Calculated properties

## AgCr2Te3I (Ima2)
DFT-r2SCAN results
crystallographic density Dx: 6.07 g cm⁻³
cohesive energy per atom: 2.97 eV atom⁻¹

## GePt5Sc (P4/mmm, no. 123)
DFT-r2SCAN results
crystallographic density Dx: 16.09 g cm⁻³
formation energy with respect to competing phases: -52 meV per atom
cohesive energy per atom: 6.06 eV atom⁻¹
density of states at the Fermi level: 0.30 per eV per atom

## Ba2NiO6Rh (Fm-3m, no. 225)
r²SCAN+U results
crystallographic density Dx: 6.84 g cm⁻³
formation energy with respect to competing phases: 17 meV per atom

## CrP2W5 (P-4m2, no. 115)
DFT-r2SCAN results
crystallographic density Dx: 15.12 g cm⁻³
formation energy with respect to competing phases: 437 meV per atom
cohesive energy per atom: 6.07 eV atom⁻¹
density of states at the Fermi level: 0.54 per eV per atom

## In2NTi6 (P-3m1, no. 164)
DFT-r2SCAN results
crystallographic density Dx: 6.00 g cm⁻³
cohesive energy per atom: 4.85 eV atom⁻¹
density of states at the Fermi level: 0.59 per eV per atom

## FeGa2S4 (I-4, no. 82)
r²SCAN+rVV10 results
crystallographic density Dx: 3.70 g cm⁻³
formation energy with respect to competing phases: -5 meV per atom
cohesive energy per atom: 4.07 eV atom⁻¹

## Sm2Sb2AsTe (P4mm)
DFT-r2SCAN results
crystallographic density Dx: 7.41 g cm⁻³
formation energy with respect to competing phases: 192 meV per atom
density of states at the Fermi level: 0.45 per eV per atom

## Br2FeI2Rb2 (P21212, no. 18)
r²SCAN+U results
crystallographic density Dx: 3.07 g cm⁻³
formation energy with respect to competing phases: 42 meV per atom

## CaEu3Ni4 (Pmm2)
DFT-r2SCAN results
crystallographic density Dx: 6.78 g cm⁻³
formation energy with respect to competing phases: 44 meV per atom
cohesive energy per atom: 3.50 eV atom⁻¹
density of states at the Fermi level: 0.92 per eV per atom

## AgGaP2Se6 (P-31c, no. 163)
r²SCAN+D4 results
crystallographic density Dx: 4.99 g cm⁻³
formation energy with respect to competing phases: 10 meV per atom
measured: AgGaP2Se6 (β, trigonal): density 5.05 g/cm³ (calculated from lattice parameters, X-ray density)

## BaMoO3 (P4/mmm, no. 123)
r²SCAN+U results
crystallographic density Dx: 6.89 g cm⁻³
formation energy with respect to competing phases: -40 meV per atom
density of states at the Fermi level: 0.14 per eV per atom
measured: BaMoO3 (perovskite type, Pm-3m): density 7.079 g/cm³ (X-ray cell volume)

## Cr7Fe3O16 (P1, no. 1)
r²SCAN+U results
crystallographic density Dx: 5.05 g cm⁻³